| crystal | case | method | remark | result |
|---|---|---|---|---|
| β-Si₃N₄(0001) with mixed OH/NH termination (6.0 and 6.0 groups per nm², respectively) | reaction O-H* + MoCl5 → O-MoCl4* + HCl, 1.50 nm² cell | optB88-vdW//r2SCAN+rVV10 | r2SCAN+rVV10 missed its lab check on barriers; a higher saddle may lie on the way; the slab has a lower form | TS energy relative to separated reactants -0.02 eV |
| bare Ru(0001) | reaction RuO4 → RuO3* + O*, 1.01 nm² cell | RPBE//r2SCAN+rVV10 | r2SCAN+rVV10 missed its lab check on barriers; a higher saddle may lie on the way; other bonds change too; the path was followed in a higher electronic state | TS energy relative to separated reactants -2.78 eV; largest on-path barrier, referenced to a local minimum along the path -0.01 eV |